{"formula": "TaSn3S8", "sg": "P2/m", "xc": "r2SCAN-L", "electronic DOS in a window of about ±0.4 eV centered on the Fermi energy [states/eV per atom]": 0.174}
{"formula": "hexagonal magnesium boron nitride (Mg₃BN₃)", "sg": "P6₃/mmc", "case": "chromium substituting for boron (Cr_B), 1 in 8", "xc": "PBEsol", "remark": "doubtful: the moment doesn't fit the electron count, so bands are partly filled on this k-mesh", "total spin moment per cell [Bohr magnetons]": 2.781, "largest on-site spin moment [Bohr magnetons]": 2.007}
{"formula": "Ca5Ir3O12", "sg": "P-62m", "case": "Se substituting for O (4-fold site), 1 in 24", "xc": "r²SCAN", "electronic DOS in a window of about ±0.4 eV centered on the Fermi energy [states/eV per atom]": 0.534}
{"formula": "eta-Ti₄Ni₂O", "case": "sulfur substituting for oxygen (S_O), 1 in 4", "xc": "PBEsol+DMFT", "maximum dynamically screened moment of a d shell in the paramagnetic state [Bohr magnetons]": 0.368, "highest instantaneous on-site magnetic moment of the d electrons [Bohr magnetons]": 1.659}